Calculated properties

PBEsol ΔSCF on r2SCAN+rVV10 geometries gives a surface As atom (bonded to 2 Ga and As; 1.0 Å above the adsorbate-free surface's top heavy atom) beside reacted SF6 (split into F3S (with no bond to the surface) and 3 × F (on Ga)) on clean GaAs(110) surface (coverage 0.74 × 10¹⁴ cm⁻²) (remark: its lab check passed, but had no case like this; other products may be lower) an As 3d5/2 core-level shift with respect to the substrate line of 0.24 eV.
DD-r2SCAN gives a vanadium-on-Zr substitution in monoclinic ZrO2 in No. 14 (lowest formation energy configuration for each q) (remark: not checked against measurements) a V_rel (q = 0) of -5.7 Å3.
r²SCAN predicts that La at the coincidence interface of Cu(111) with bcc Ta(110) (substituting on the most open Cu site, one solute atom per 0.78 nm², matched at 14:10 surface cells, rotated by 10.2°, Ta strained by 3.1% and -2.7%) (remark: not checked against measurements; an idealized interface, with no sites tried inside the Ta) has a segregation energy ΔE_seg from a bulk Cu substitutional site (negative if bound) of -0.17 eV.
r²SCAN gives an In atom (bonded to 5 O; 3.69 Å from the defect) at an O vacancy holding one H (charge +1; as H on metal; the missing O was bonded to 3 In; nearest metals In at 1.9 Å, In at 2.0 Å, In at 2.1 Å, In at 3.6 Å and In at 3.7 Å) in amorphous ternary oxide containing indium and zinc in a mole ratio of 5 to 1 (remark: not checked against measurements; a learned potential made the glass; without the cell's charged background, about 0.2 eV higher per unit of positive charge; with the core hole its sign may differ) an initial-state ΔBE(In 1s) vs. the In mean in the defect-free film of -0.29 eV and an In 1s binding energy shift in the initial-state approximation, relative to the same atom without the defect of 0.06 eV.